| Crystal | Space group | Case | Functional | Remark | Result |
|---|---|---|---|---|---|
| oxygen interstitial (O_i) in amorphous In-Zn oxide with In:Zn = 1:2 | - | at a site where it rests at charge 0 as a peroxide ion, with O bonded to Zn at 1.97 Å, In at 2.09 Å, and O bonded to Zn at 2.06 Å, Zn at 2.12 Å, Zn at 2.18 Å, Fermi level at the conduction band minimum, against ½O2 | r2SCAN | a learned potential made the glass; not checked against measurements, and a related check on crystals missed; one site in one model | formation energy of the defect in the 0 charge state 0.59 eV; formation energy of the defect in the -2 charge state 0.01 eV |
| gaseous RhCp(CO)(CNMe) | - | name: carbonyl(cyclopentadienyl)(methyl isocyanide)rhodium | r²SCAN-D4//ωB97X-D3(BJ) | not checked against measurements | IE_v 6.70 eV; adiabatic ionization potential 6.59 eV; EA_ad 0.42 eV; vertical photodetachment energy of the anion 1.34 eV |
| HfI4 adsorbed at the a-SiO2 surface with an F density of 4.1 per nm² | - | molecular adsorption, coverage 0.69 nm⁻² | rev-vdW-DF2//r²SCAN+rVV10 | not checked against measurements; one small patch, and a learned potential made the glass; the surface is metastable, as it has a lower form | adsorption energy E_ads (negative = exothermic) -0.46 eV |
| clean Si0.75Ge0.25(001)-(2×1), coherently strained to the Si lattice constant (−1.0%) | - | reaction PH3(g) → PH2* + H* (dissociative adsorption) at the two atoms of one dimer (bare Ge and bare Ge), 2.36 nm² simulation cell | r²SCAN+rVV10 | this method missed its lab check on barriers; one random arrangement of the alloy | relative energy of the transition state (zero = separated reactants) -0.18 eV; reverse reaction barrier 1.42 eV |
| AlH3Br(ads) → AlH2Br(ads) + H(ads) on the W(110) surface | - | - | r²SCAN+rVV10//rev-vdW-DF2 | this method puts whole depositions too far uphill | energy of reaction with all species adsorbed separately -0.30 eV |
| a-Ta2O5 slab with 4.7 surface OH per nm² | - | full inhibitor layer of butanethiol (bound by BuSH + OH* → C4H9S* + H2O), in-plane cell area 1.27 nm², areal density of 3.1 molecules/nm² | r²SCAN+rVV10 | one patch of a glass that a learned potential made; the full layer is unfavourable at 200 °C and 100 Pa; the slab has a lower form | energy of the highest occupied electronic state of the slab with respect to the vacuum level -5.35 eV; conduction-band edge of the slab with respect to the vacuum level -3.27 eV |
| Lu/Ta co-doped tetragonal HfO2 (P42/nmc) with 12.5% Lu and 12.5% Ta on the cation sites | - | zero external stress, random alloy modelled by one Hf24Lu4Ta4O64 SQS | PBEsol | the same calculation in r2SCAN+rVV10 missed its lab check; the tetragonal cell is distorted, and is tetragonal only on average | average clamped static dielectric constant 43.1; minimum principal value of the static relative permittivity tensor at fixed strain 23.9; intermediate principal static dielectric constant (strain-clamped) 47.8; ε_max^S (static, largest principal value) 57.4 |
| the gas-phase dissociative ionization e⁻ + PtI4 → PtI3⁺ (rearranged) + I + 2 e⁻ | - | - | B2GP-PLYP-D3(BJ)//ωB97X-D3(BJ) | not checked against measurements; a ground state's spin is unsure | 0 K thermochemical threshold energy 10.10 eV |
| gas-phase reaction SbH2(NEt2) → SbH3 + EtN=CHMe | - | - | r²SCAN-D4//PBE0-D3(BJ) | not checked against measurements | single-step enthalpy barrier at 298 K 237.7 kJ/mol |
| Cu | Fm-3m | Mo-C pair (Mo on Cu's site and interstitial C), supercell of 108 sites, pair distance 4.09 Å, 1 shared host neighbour, C with 6 neighbouring Cu | r2SCAN | - | relaxation volume change ΔV_rel on pairing 0.2 Å3; largest shift in position of any host atom 0.16 Å; partial charge on molybdenum from Bader analysis 0.54 e; d_min(Mo-Cu) 2.54 Å; displacement of Mo from the ideal lattice site 0.04 Å; partial charge on carbon from Bader analysis -0.94 e |
| Si(100)-(2×1), with one H on each dimer atom | - | reaction Si-H* + MoO2Cl2 → Si-Cl* + MoHO2Cl (ligand's swap with surface hydrogen), 1.18 nm² cell | r²SCAN+rVV10 | not checked against measurements | activation barrier relative to the adsorbed state 1.01 eV; relative energy of the transition state (zero = separated reactants) 0.57 eV; barrier for the back reaction of the adsorbed products 0.51 eV; overall reaction barrier, maximum energy rise from any state to a subsequent state, including product desorption 1.01 eV |
| a-InGaZnO4 (cooling rate 270 K/ps) | - | O atom (bonded to 2 In and 1 Ga; 3.56 Å from the defect) at interstitial H (charge -1; as H on metal; nearest metals Zn at 1.6 Å, In at 1.8 Å, Ga at 2.5 Å, Zn at 3.0 Å and In at 3.2 Å) | HSE06 on r²SCAN geometries | such values missed their lab check; a learned potential made the glass; usually not the lowest form at this charge | ¹⁷O quadrupole coupling constant (C_Q) 4.31 MHz |
| gaseous AlH3(OH2) | - | name: aquatrihydridoaluminium | r²SCAN-D4//ωB97X-D3(BJ) | not checked against measurements | IE_v 9.85 eV; adiabatic ionization potential 8.81 eV |
| freestanding ZrO2 membrane with (110) faces and 10 cation layers, derived from the monoclinic P21/c polymorph | - | unpassivated | r²SCAN+rVV10 | not checked against measurements | surface energy (mean of both faces) 1.72 J m⁻²; energy with respect to the bulk monoclinic (P21/c) phase 412.8 meV per cation; absolute value of the vacuum-level discontinuity across the film 0.00 eV |
| CH3N(C)CH2CH adsorbed on the Al/Co termination of CoAl(110) | - | - | RPBE//rev-vdW-DF2 | the same calculation in rev-vdW-DF2 missed its lab check; the program warned about an electronic state | formation energy referenced to gas-phase CH4, NH3 and H2 5.41 eV |
| polar orthorhombic ZrO2 (space group 29) with cation-site Al at 6.25% and compensating O vacancies on 1.56% of the O sublattice | - | (001) layer under equibiaxial strain of 0%, one Zr30Al2O63 special quasi-random cell, domain-wall-free switching with interchange of spacer and polar sublayers | PBEsol | the same calculation in r2SCAN+rVV10 missed its lab check; real films switch at far lower fields | ideal coercive field from the steepest point of the switching energy profile, forward 5.3 MV/cm; intrinsic switching field from the maximum slope of the energy path, backward 2.9 MV/cm |
| fluorinated β-Ga2O3 (010) surface with an F coverage of 11.6 nm⁻² | - | reaction Ga(SCH3)3* → Ga vacancy + Ga(SCH3)3(g) at a top Ga atom (originally bonded to 3 F and 2 O), in-plane supercell area: 1.37 nm2 | RPBE//r²SCAN+rVV10 | not checked against measurements; a state may be metastable; the surface is metastable, as it has a lower form | energy cost of releasing the etch product from the surface into the gas phase 1.39 eV |
| zinc blende GaN with Zn on 12.5% of the cation sites and Hf on 12.5% of the cation sites | - | stress-free, one quasi-random Ga36Zn6Hf6N48 cell | LDA | not checked against measurements | relative energy with respect to the wurtzite phase -2.4 meV per formula unit |
| tetragonal PbTiO3 | P4mm | Mo on Pb's site | r²SCAN with HSE06 band edges | less sure for a partly filled d or f shell; the host's gap is unsure | E(+4/+3) - E_VBM 0.97 eV; E_CBM - E(+4/+3) 2.08 eV; E(+3/+2) - E_VBM 1.37 eV; E_CBM - E(+3/+2) 1.69 eV |
| β-Si3N4 | - | complex of substitutional B on the Si site and a H interstitial defect (B_Si–H_i), charge -1, spin 1/2, about C1 symmetry, nucleus: N with 3 Si at 1.73 to 1.76 Å, 2.46 Å from the atom with the most spin | HSE06 | this charge is never the stable one | nitrogen-14 hyperfine interaction tensor eigenvalue closest to zero 2.17 MHz; ¹⁴N principal hyperfine coupling constant (middle by magnitude) 2.19 MHz; principal ¹⁴N hyperfine coupling constant of largest magnitude 9.62 MHz; core-polarization contribution to the ¹⁴N isotropic hyperfine coupling constant -2.24 MHz |
| NH3-promoted aqueous Ge-Ge hydrolysis in germanium modeled as the GeH2(GeH3)-GeH3 cluster | - | 3 more waters included explicitly, 1 mol dm⁻³ etchant, proceeds directly with no adduct | PBE0-D3(BJ)/SMD//B3LYP-D4 | this method missed its lab check | G_rel of the reactant complex (RC) at 25 °C, with the infinitely separated reactants set to zero 26.9 kJ/mol; Gibbs energy with respect to the infinitely separated reactants of the intermediate with the bond cleaved and a new group attached to the centre at 25 °C 113.6 kJ/mol; ΔG(separated reactants → TS2) at 25 °C (H transfer) 133.0 kJ/mol; ΔG of the product complex vs. separated reactants (25 °C) 50.2 kJ/mol |
| TiO2 (rutile phase, 8-f.u. supercell, 2 Ti replaced with Te) | - | single quasi-random configuration, monoclinic Cm, ideal rutile axes a ≤ b, monodomain at 0 K, cell clamped at its zero-stress dimensions | LDA | the same calculation in r2SCAN+rVV10 missed its lab check; the cell is polar, so this may be a frozen ferroelectric's response; undoped rutile TiO2 comes out much too soft | large-signal ε_r (E ∥ b, ±1 MV/cm) 153; electric-field-induced polarisation at 1 MV/cm along the stiffer of +b and −b 12.65 μC/cm²; energy-storage density W at E = 1 MV/cm (E ∥ b, stiffer polarity) 6.12 J/cm³; b-axis polarization induced by a 1 MV/cm field of the softer polarity 14.33 μC/cm²; energy storage density at 1 MV/cm along b, in the softer direction 7.34 J/cm³ |
| a 3-atom Au cluster on bare tetragonal W2N(001), of the β-Mo2N type | - | lowest form found, unreacted with the surface | PBEsol | the same calculation in r2SCAN+rVV10 missed its lab check; the surface is metastable, as it has a lower form; the flat form isn't level | binding energy per atom relative to isolated adatoms (positive = bound) -0.19 eV; ΔE for detaching one adatom to infinite separation on the surface 0.69 eV; E_f/atom, referenced to the bulk metal -0.27 eV; binding energy per atom relative to free atoms (positive = bound) 4.00 eV |
| TiSi2 | Fddd | O interstitial defect (O_i), a shortest, b intermediate, c longest | r²SCAN + defect scattering theory | not checked against measurements | Δρ_0,avg/c in the dilute limit 15.4 μΩ cm per at.%; residual resistivity increase per at.% of defects along [100], dilute limit 16.2 μΩ cm per at.%; b-axis residual resistivity per atomic percent in the dilute limit 17.2 μΩ cm per at.%; residual resistivity increase per at.% of defects along [001], dilute limit 12.9 μΩ cm per at.% |
| bare Co(0001) versus methylated amorphous SiO2 (SiOCH model) with 2.8 Si-CH3 per nm² and 1.4 OH per nm² | - | initial uptake of bis(ethylcyclopentadienyl)ruthenium after the inhibitor (dimethylamino)trimethylsilane (100 Pa; a layer with a one-molecule gap in each cell wherever it stays, which leaves SiOCH with none), gas-phase precursor at a pressure of 10 Pa | transition-state theory on r²SCAN+rVV10 (no better than guessing on published processes) | this method missed its lab check on sticking probabilities; first steps on ideal surfaces, not a film's selectivity; one patch of a glass that a learned potential made; the limits are for a further step that takes 1 s or no time; the slab may have a lower form; this approach missed its lab check on selectivity; uptake on Co(0001) is rough; uptake on SiOCH may be too high | lower limit of the common logarithm of the Co(0001)-to-SiOCH uptake-rate ratio at 150 °C 17.0; maximum log10 ratio of uptake rates, Co(0001) over SiOCH, at 150 °C (upper bound) 21.0 |
| a-MoO3 surface (4.1 OH nm⁻²) representing the native oxide of molybdenum | - | reaction HfCp2Cl2 → Hf(C5H5)2Cl* + Cl* (HfCp2Cl2 = dichlorobis(cyclopentadienyl)hafnium), surface cell area 1.46 nm², p = 10 Pa | transition-state theory on rev-vdW-DF2//r²SCAN+rVV10 | this method missed its lab check on sticking probabilities; a higher saddle may lie on the way; no saddle was found; one patch of a glass that a learned potential made; the product can fall back, so it assumes a further step that takes 1 s; with estimated vibrations | log10(r_net / s⁻¹) per site at 150 °C, competing reactions neglected -1.8; log10(r_net / s⁻¹) per site at 250 °C, competing reactions neglected -4.3; log10(r_net / s⁻¹) per site at 350 °C, competing reactions neglected -5.9; log10(r_net / s⁻¹) per site at 450 °C, competing reactions neglected -7.1 |
| second transition state in the aqueous cleavage of the In-O bond of In(OH)2(H2O)-OIn(OH)2(H2O) (a cluster model of In2O3) by H2O2 (keeping its O-O bond) | - | 3 further explicit waters, etchant at 1 mol/L, a path on which the metal first binds the new group; at this point: 2 H transfers | B3LYP-D4/C-PCM | - | In–O distance to the leaving group 2.174 Å; imaginary frequency magnitude 1194 1/cm |
| clean Mo(110) surface | - | Cl atom (in Cl3Ti; bonded to Ti, and to 2 Mo of the surface; Cl-Ti 2.48 Å, Cl-surface Mo 2.61 Å) of the adsorbed product of the step TiCl4 → TiCl3* + Cl*, 0.89 nm⁻² coverage | PBEsol ΔSCF on r²SCAN+rVV10 geometries | not checked against measurements; the product may have lower forms | Cl 2p3/2 BE shift (after adding the work function of the surface without adsorbates, reference: Cl attached to Ti in TiCl4 vapor) -1.62 eV |
| NbAl3 | I4/mmm | O interstitial defect (O_i), energetically preferred site, O with 5 Al and 1 Nb neighbors, referenced to O2 gas | RPBE on rescaled r²SCAN geometries | not checked against measurements | solution energy without ZPE correction -1.08 eV; ΔE_sol (with r2SCAN ZPE correction) -1.07 eV |
| amorphous Si-O-C network in which 9% of the atoms are C and none are H (model stoichiometry Si42C10O64) | - | reaction Si-O + H2 → Si-H + H-O of one molecule with one Si-O bond, one representative site, d(Si–O) = 1.61 Å, ∠Si–O–Si = 121°, attacked Si bound to 4 O, leaving O to 2 Si | r²SCAN+rVV10 | the glass is a bond-switching model | zero-point energy correction to the pre-reaction complex energy (relative to the free gas and the empty glass) 0.03 eV |
| gas-phase EI fragmentation CF3CH2CHF2 + e⁻ → [CHF2CH2]⁺ (rearrangement ion) + CF3 + 2e⁻ | - | parent molecule: 1,1,1,3,3-pentafluoropropane | ωB97M-V//ωB97X-D3(BJ) | - | 0 K thermochemical threshold energy 11.76 eV |
| Sc(acac)3 adsorbed on Al/Sc-terminated Al3Sc(111) | - | acac: acetylacetonate | detailed balance with unit sticking on optB88-vdW//rev-vdW-DF2 | the same calculation in rev-vdW-DF2 missed its lab check on binding energies | log10(k_des/s⁻¹) at 200 °C -11.2; log10(k_des/s⁻¹) at 300 °C -5.3; log10(k_des/s⁻¹) at 400 °C -1.2 |